OH-covered a-SiO$_{2}$ with 4.1 OH nm⁻², reaction O-H* + AlMe2(OiPr) → O-AlMe(OiPr)* + CH4 (first ligand exchange), surface supercell of 1.45 nm² | transition-state theory on HSE06-D3(BJ)//r²SCAN+rVV10 (remark: r2SCAN+rVV10 missed its lab check on barriers; one patch of a glass that a learned potential made; the reference surface relaxed to a lower form) | log k (base 10, s⁻¹) referenced to the adsorbed state, T = 100 °C: 3.2 | log k (base 10, s⁻¹) referenced to the adsorbed state, T = 200 °C: 5.1 | log k (base 10, s⁻¹) referenced to the adsorbed state, T = 300 °C: 6.4 | log k (base 10, s⁻¹) referenced to the adsorbed state, T = 400 °C: 7.3
otherwise H-terminated Si(001)-(2×1), reaction SiH3Cl(g) → SiH2Cl* + H* (dissociative adsorption; SiH2Cl goes to the Ge atom and H to the Si atom) at the two atoms of one dimer (bare Si and bare Ge), surface supercell of 2.36 nm² | transition-state theory on r²SCAN+rVV10 (remark: this method missed its lab check on barriers) | log k (base 10, s⁻¹) referenced to the adsorbed state, T = 800 °C: 11.6 | log k (base 10, s⁻¹) referenced to the adsorbed state, T = 1000 °C: 11.7
one-OH-one-H-per-dimer Si(100)-(2×1) with all OH on the same side of the row, etch step (*Si)2(*SiH)Si(OH) + HF(g) + H2O(g) → (*Si)2(*SiH)SiF + H2O(g) + H2O(g) (HF replacing OH, with H2O as the proton's relay), cell area 1.18 nm² | transition-state theory on ωB97M-V//r²SCAN+rVV10 (remark: r2SCAN+rVV10 missed its lab check on barriers; a higher saddle may lie on the way; the products lie above the transition state) | common logarithm of the elementary-step rate constant in s⁻¹ at 25 °C, referenced to the adsorbed state: -1.2 | common logarithm of the elementary-step rate constant in s⁻¹ at 250 °C, referenced to the adsorbed state: 4.2 | common logarithm of the elementary-step rate constant in s⁻¹ at 600 °C, referenced to the adsorbed state: 7.0